Calculations on a (010)-oriented surface of FeB-type TiSi (Pnma) (5.5 Å thick film) with PET-OMat-S (machine-learned potential) yield a surface formation energy of 1.86 J/m^2.

With DFT (r2SCAN), we obtain for Ge incorporated on the Sb sublattice (Ge_Sb) (next to 1 Ga and 3 In) in triclinic In2Ga3As3Sb2 (P1) (substitution level 1/6) (remark: doubtful) a substitution energy of 0.55 eV.

With optB88-vdW, we obtain for P incorporated on the Se sublattice (P_Se) (site 5 of 5) in monoclinic ordered Cd0.2Zn0.8Se (Cm) (substitution level 1/15) (remark: doubtful: the moment doesn't fit the electron count, so bands are partly filled on this k-mesh) a M_tot per cell of 0.556 μB and a highest spin magnetic moment among all atomic sites of 0.196 μB.

With DFT (PBE), we obtain for Pt incorporated on the Ir sublattice (Pt_Ir) in cubic HfIr3 (Pm-3m) (substitution level 1/24) an electronic density of states near the Fermi level (within about 0.4 eV) of 0.695 states/eV per atom.

Calculations on trigonal TiSSe (P3m1) with PBE+D3(BJ) yield an electronic density of states near the Fermi level (within about 0.2 eV) of 0.249 states/eV per atom and a mean magnitude of the group velocity on the Fermi surface of 3.660 10⁵ m/s.

With PBE+D3(BJ), we obtain for monoclinic WMo2S6 (Cm) an a of 12.15 Å, a b lattice parameter of 3.154 Å and a c lattice constant of 9.442 Å.

Calculations on MgCd2O3 (Cm) with DFT (PBE) yield a formation energy of -1.55 eV atom⁻¹.

With DFT (PBE), we obtain for MgCdZn6O8 (Cm) a density of 5.320 g/cm^3, an average nearest-neighbor distance of 2.008 Å, an a of 10.70 Å, a b lattice parameter of 6.644 Å, a c lattice constant of 7.851 Å and an angle between the a and c axes of the conventional cell of 132.7 deg.

With PBE0@PBE, we obtain for a (110)-oriented surface of tetragonal AgGaS2 (14.0 Å thick film) an ionisation energy of 7.17 eV.

With DFT (PBE), we obtain for a (0001)-oriented surface of rhombohedral GaAlO3 (R-3) (8.9 Å thick film) an EA of 3.07 eV.

With PBE+D3(BJ), we obtain for tetragonal Mg2CdZnO4 (P4/mmm) a calculated largest energy gap near the Fermi level of 0.347 eV and a calculated energy separation between the highest filled and lowest empty states of 0.347 eV.

With LDA+SOC, we obtain for Ti3MoW2Se12 (P-62m) (remark: doubtful: it includes the strain energy of another functional's geometry) a formation energy of -0.81 eV atom⁻¹.

Calculations on trigonal Al3GaN2P2 (P3m1) with DFT (PBE) (remark: doubtful: it includes the strain energy of another functional's geometry) yield an E_mix (ref. Al2NP and Ga2NP, both P3m1) of 27.91 meV atom⁻¹.

With DFT (PBEsol), we obtain for the neutral Mg vacancy (V_Mg) (site 3 of 3) in tetragonal Mg4SnSi3N8 (P-4) (32-atom supercell, referenced to the pure elements) an energy of formation of 5.99 eV.

With DFT (PBEsol), we obtain for Se incorporated on the N sublattice (Se_N) in cubic AlN (Fm-3m) (substitution level 1/16) an a of 4.159 Å, an average bond length at the dopant site (6 nearest neighbors) of 2.289 Å and an atomic volume change ΔΩ/Ω0 of 8.384 %.

With r2SCAN+rVV10, we obtain for a 2D slab of monoclinic ordered Hf0.5Zr0.5S2 (P21/m) (1L) a hole effective mass mh* harmonically averaged over directions of 0.269 m₀.

Calculations on rhombohedral In2Al3As4Sb (R3m) with PET-OMat-S (machine-learned potential) (remark: without LO-TO splitting) yield a highest Γ-point phonon frequency of 359 cm-1.

With DFT (PBEsol), we obtain for a neutral Au-on-Ag antisite (next to 8 Ag, 2 Au and 2 Sn) in AuAg9InSn (P4mm) (24-atom cell, from the pure elements) an energy of formation of -0.12 eV.

With SevenNet-0 (machine-learned potential), we obtain for a neutral Si vacancy in CaSi2 (P4332) (24-atom cell, Si-rich) an energy of formation of 0.26 eV.

Calculations on a (110)-oriented surface of orthorhombic PtAgCuZn (Pmm2) (11.2 Å thick film) with PET-MAD-S 1.6 (machine-learned potential) yield a surface formation energy of 1.14 J/m^2.

Calculations on rhombohedral Ti3AlO6 (R3) with SevenNet-0 (machine-learned potential) yield a volume of 10.2 A^3/atom.

With WC, we obtain for Sb incorporated on the Se sublattice (Sb_Se) (site 1 of 3) in monoclinic Al2Se3 (Cc) (16.7% Sb-doped) a calculated energy separation between the highest filled and lowest empty states of 0.000 eV.

With PBE+D3(BJ), we obtain for a sheet of In6Te2SSe3 (remark: doubtful) an EA of 4.31 eV.

Calculations on a (110)-oriented surface of zinc-blende HfC (F-43m) (3.6 Å thick film) with DFT (PBE) yield an average nearest-neighbor distance of 2.064 Å, a film thickness (nucleus to nucleus) of 1.591 Å and a minimum nearest-neighbour distance of 2.064 Å.

With DFT (r2SCAN), we obtain for Si incorporated on the B sublattice (Si_B) in tetragonal BPS4 (I-4) (substitution level 1/5) a substitution energy of 1.19 eV.

Calculations on monoclinic ordered CuSe1.5S0.5 (Pm) with DFT (PBE) yield a formation energy of -0.08 eV atom⁻¹.

With DFT (PBE), we obtain for a (110)-oriented surface of tetragonal FePt2Ni (P4/mmm) (5.8 Å thick film) an electronic density of states near the Fermi level (within about 0.2 eV) of 1.362 states/eV per atom, a spin polarization P close to the Fermi level of -49.54 % and a highest spin magnetic moment among all atomic sites of 3.191 μB.

Calculations on a (100)-oriented surface of monoclinic ordered MgSe0.4Te0.6 (C2/m) (9.2 Å thick film) with rSCAN yield a calculated smallest valence-to-conduction band gap at the same k-point of 2.039 eV.

With PBE+D3(BJ), we obtain for a sheet of 3R-MoSe2 (R3m) (2 layers) (remark: doubtful) an EA of 3.89 eV.

Calculations on a neutral Nb antisite on the Ta site (Nb_Ta) in cubic ordered Ta0.25Nb0.75C (Pm-3m) (32-atom supercell, referenced to the pure elements) with DFT (PBEsol) yield an energy of formation of 0.10 eV.

Calculations on trigonal Cd3SSeTe (P3m1) with DFT (PBE) yield a formation energy of -0.54 eV atom⁻¹.

With LDA (VWN), we obtain for trigonal Si2CGe (P3m1) an electronic density of states near the Fermi level (within about 0.4 eV) of 0.160 states/eV per atom.